DFT results

When the dissociation of gaseous Hf(NH3) into Hf and NH3 is calculated with CCSD(T)//ωB97X-D3(BJ) (remark: not checked against measurements; an atom's spin-orbit lowering may be too small), the BDE(0 K) is 0.57 eV.
We ran rev-vdW-DF2//r²SCAN+rVV10 on the reaction BuCN → C5H8N* + H* (by C-H scission, on the surface's metal atoms; BuCN = pentanenitrile) on bare TiN(100) (1.16 nm² cell) (remark: not checked against measurements) and found that its reaction energy before product desorption, relative to the separated reactants is -0.60 eV.
We ran rev-vdW-DF2 on IrCl(CO)3 on Al/Ir-terminated IrAl(110) (remark: some starts fell apart, so it may be short-lived) and found that its ΔE_ZPE upon adsorption is -0.01 eV, its net adsorbate charge (Bader partitioning of the electron density) is -1.52 e, its work function change upon adsorption at one adsorbate per 1.02 nm² is 0.42 eV and its highest harmonic vibrational frequency of the adsorbate is 2020 1/cm.
We ran r²SCAN+rVV10 on a Hf atom (in C3H7Cl2HfO; bonded to O and 2 Cl, and to 2 O of the surface) of the adsorbed product of the step O-HfCl3* + iPrOH → O-HfCl2(OiPr)* + HCl (earlier: HfCl4 binds at O-H and loses Cl as HCl) on (101) surface of α-cristobalite SiO2 with a single-silanol density of 4.9 nm⁻² (at a coverage of 0.61/nm²) (remark: the product may have lower forms) and found that its bond distance R(Hf–O) is 1.87 Å, its smallest bond length d(Hf–Cl) is 2.39 Å, its max. Hf-Cl bond distance is 2.40 Å, its closest Hf–O contact distance to the surface is 1.93 Å, its longest Hf–O(surf) bond length is 2.41 Å and its height along the surface normal, measured from the adsorbate-free slab's topmost heavy atom is 1.3 Å.
We ran r²SCAN+rVV10 on the reaction [C2H3O2]* + Hf(OtBu)4 → OtBu* + [C2H3O2]Hf(OtBu)3 (Hf(OtBu)4 = tetrakis(tert-butoxo)hafnium) at a full inhibitor layer of acetic acid (bound by AcOH + NH2* → C2H3O2* + NH3; 4.3 per nm²) on amorphous Si3N4 with 4.3 NH2 and 4.3 NH per nm² (1.16 nm² cell) (remark: not checked against measurements; a higher saddle may lie on the way; from a constrained structure, not a true saddle; its edge-sharing tetrahedra may be unusually reactive; one patch of a glass that a learned potential made; the slab has a lower form) and found that its E_TS relative to the separated reactants is 1.75 eV.
When AlN (wurtzite), Mg content 25% and Zr content 25% of cation sites (0 GPa, Al24Mg12Zr12N48 quasirandom supercell, single configuration, one polar domain) is calculated with r²SCAN+rVV10 (remark: this method missed its lab check), the piezo coefficient d33 is 42.6 pm/V, the piezo coefficient d31 is -15.1 pm/V, the piezo coefficient d15 is -2.8 pm/V and the clamped-film piezoelectric coefficient d33,f along c is 19.47 pm/V.
We ran RPBE//rev-vdW-DF2 on Ta(HCl)NCl3(ads) on nitrogen-terminated ε-TaN(10-11) (remark: the same calculation in rev-vdW-DF2 missed its lab check; some starts fell apart, so it may be short-lived) and found that its formation energy ΔE_f with respect to solid tantalum and gaseous HCl, NH3 and H2 is -5.30 eV.
We ran LAK on r²SCAN geometries on an O atom (bonded to 1 In and 3 Zn; 3.13 Å from the defect) at an O vacancy (charge 0; the missing O was bonded to 2 In and 2 Zn; nearest metals In at 1.4 Å, Zn at 2.1 Å, In at 2.7 Å, Zn at 3.2 Å and Zn at 3.3 Å) in amorphous InZnO_x (In/Zn = 1/3) (remark: such values missed their lab check; a learned potential made the glass; includes a lasting rearrangement of the glass) and found that its C_Q(¹⁷O) is 2.36 MHz.
We ran ωB97M-V//PBE0-D3(BJ) on the gas-phase reaction HfCp2Cl2 + H2O → HfCp2Cl(OH) + HCl (remark: not checked against measurements) and found that its 298 K reaction enthalpy is 45.2 kJ mol⁻¹, its reaction free energy at 298 K and 1 bar is 44 kJ mol⁻¹, its reaction free energy at 500 K and 1 bar is 43 kJ mol⁻¹ and its reaction free energy at 700 K and 1 bar is 41 kJ mol⁻¹.
When Cl on the As site (ClAs) in GaAs (spin-1/2 defect with charge +1 in a roughly C_3v configuration) is calculated with r²SCAN on HSE06 geometries (remark: this charge is never the stable one), the total spin population on the As atoms is 0.30 electrons, the total spin population on the Cl atoms is 0.07 electrons and the total spin population on the Ga atoms is 0.62 electrons.
When YCu4Al8 [I4/mmm] (r2SCAN structure) is calculated with DFT-PBEsol, the specific Sharvin conductance, (001) plane is 0.453 ×10¹⁵ S/m², the specific Sharvin conductance, (100) plane is 0.415 ×10¹⁵ S/m², the specific Sharvin conductance, (110) plane is 0.451 ×10¹⁵ S/m², the specific Sharvin conductance, (101) plane is 0.441 ×10¹⁵ S/m² and the specific Sharvin conductance, (111) plane is 0.437 ×10¹⁵ S/m².
We ran optB88-vdW//rev-vdW-DF2 on CH3C(CH2)NC* dissociation to CH2C(CH2)NC* + H* on the NiSi(111) surface exposing both Ni and Si (remark: not checked against measurements; the surface itself rearranges) and found that its reaction energy at infinite separation of the adsorbed species is 0.04 eV.
When the dissociation of adsorbed MoOCl2 into adsorbed MoOCl and Cl on Mo/N-terminated β-Mo2N(001) is calculated with RPBE//rev-vdW-DF2 (remark: this method puts whole depositions too far uphill), the reaction energy at infinite separation of the adsorbed species is -0.49 eV.
We ran HISS on Ga on the Al site (GaAl) in α-Al2O3 [R-3c, no. 167] (net spin moment: 1 μB for charge -1, 0 μB for charge -2) (remark: one charge is never the lowest (negative U); such barriers missed their lab check, and real ones can be far lower) and found that its electron capture barrier E_b (classical, CCD, initial charge state q = -1) is 0.01 eV and its Marcus barrier for electron capture in charge state -1 is 0.01 eV.
We ran transition-state theory with Eckart tunneling on ωB97M-V//ωB97X-D3(BJ) on the vapor-phase conversion of GaF3 and AlH3 into GaHF2 and AlH2F by exchange of ligands (remark: not checked against measurements; in ωB97M-V at 300 °C it's limited by collisions, so only an upper bound; overstated, as the saddle lies below the reactants; the pair may be trapped as a complex) and found that its log10 per-collision reaction probability (HPL, 100 °C) is 0.0, its log10 per-collision reaction probability (HPL, 200 °C) is 0.0, its log10 per-collision reaction probability (HPL, 300 °C) is 0.0 and its log10 per-collision reaction probability (HPL, 400 °C) is 0.0.
We ran DFT-r2SCAN on P substituting for Co at the Σ11 (113)[1-10] symmetric tilt grain boundary in fluorite CoSi2 (solute coverage 2.13 atoms/nm²) and found that its nearest-neighbor P-Si distance (shortest) is 2.21 Å, its nearest-neighbor P-Co distance (shortest) is 2.29 Å and its Δδ_n (normal expansion, relative to clean GB) is 0.20 Å.
We ran ωB97M-V//ωB97X-D3(BJ) on the gas-phase dissociation ZnMe(NEtMe) → ZnMe + NEtMe (remark: not checked against measurements) and found that its BDE(0 K) is 2.99 eV.
When an In atom (bonded to 6 O at 2.07 to 2.34 Å) in a-InGaZnO (In:Ga:Zn = 2:2:1) (no defects, quench #1) is calculated with HSE06 on r²SCAN geometries (remark: such values missed their lab check, which had only other elements; a learned potential made the glass; the sign means little, as η is near 1), the ¹¹⁵In nuclear quadrupole coupling constant (C_Q) is -171 MHz.
We ran DFT-r2SCAN on an O atom (bonded to 3 In and 1 Zn; 2.39 Å from the defect) at an O vacancy (charge +2; the missing O was bonded to 3 In and 1 Zn; nearest metals In at 2.2 Å, In at 2.6 Å, Zn at 2.7 Å, In at 2.7 Å and In at 3.3 Å) in amorphous In-Ga-Zn oxide (In:Ga:Zn = 2:1:1) (remark: such values missed their lab check; a learned potential made the glass; includes a lasting rearrangement of the glass) and found that its C_Q(¹⁷O) is -3.67 MHz and its η_Q is 0.28.
When the reaction Al(CH3)2(Cp)* → Al(CH3)2* + (Cp)* on Al/Rh-terminated RhAl(110) is calculated with harmonic transition-state theory on optB88-vdW//rev-vdW-DF2 (remark: the same calculation in rev-vdW-DF2 missed its lab check on barriers; only an estimate, as no saddle converged), the 200 °C forward rate constant, log10(k/s⁻¹) is 12.1, the 300 °C forward rate constant, log10(k/s⁻¹) is 12.4, the 400 °C forward rate constant, log10(k/s⁻¹) is 12.6, the log10 of the reverse rate constant in s⁻¹ at 300 °C, per site at unit coverages is 10.9 and the log₁₀ of the surface reaction probability per collision from the gas phase at 300 °C is 0.0.
We ran ωB97M-V//ωB97X-D3(BJ) on the gas-phase ion-pair formation e⁻ + (CF3)2C=CH2 → CF3CCH2⁻ + CF3⁺ + e⁻ (parent molecule: hexafluoroisobutene) (remark: not checked against measurements) and found that its thermodynamic threshold (T = 0 K) is 11.56 eV.
When an O atom (bonded to 2 In, 1 Ga and 1 Zn; 3.44 Å from the defect) at interstitial H (charge +1; as a hydroxyl; nearest metals In at 2.6 Å, In at 2.7 Å, Zn at 2.9 Å, In at 3.2 Å and In at 3.3 Å) in a-InGaZnO (In:Ga:Zn = 4:2:3) is calculated with DFT-r2SCAN (remark: such values missed their lab check; a learned potential made the glass; the sign means little, as η is near 1), the C_Q(¹⁷O) is -1.94 MHz and the η_Q is 0.94.
We ran RPBE//rev-vdW-DF2 on CH2CH2OH* on Rh(111) (remark: the same calculation in rev-vdW-DF2 missed its lab check) and found that its ΔE_f (vs. CH4(g), H2O(g), H2(g)) is 2.63 eV.
When the gas-phase reaction Ta((CH3)3CN)(N(CH3)2)3 → TaH((CH3)3CN)(N(CH3)2)2 + CH3NCH2 is calculated with ωB97M-V//PBE0-D3(BJ) (remark: this method missed its lab check on main-group barriers), the activation enthalpy ΔH‡ at 298 K, one step is 184.7 kJ mol⁻¹.